Computed values

Calculations on monoclinic CoIn<sub>2</sub>Na<sub>3</sub>O<sub>6</sub> (space group C2/m) with DFT (PBEsol) (remark: doubtful) yield a m<sub>h</sub>* (harmonic average over directions) of 4.991 m_0. With r2SCAN+D3(BJ), we obtain for monoclinic GaIn<sub>3</sub>Se<sub>4</sub> (space group Pm) a m<sub>h</sub>* (harmonic average over directions) of 0.199 m_0. With DFT-LDA, we obtain for a nanosheet of alpha-tin selenide (number of layers: 1) a m<sub>h</sub>* (harmonic average over directions) of 0.122 m_0. With r2SCAN+D3(BJ), we obtain for a sheet of In4TeSeS2 (space group Pm) (1 layer) a m<sub>h</sub>* (harmonic average over directions) of 0.281 m_0.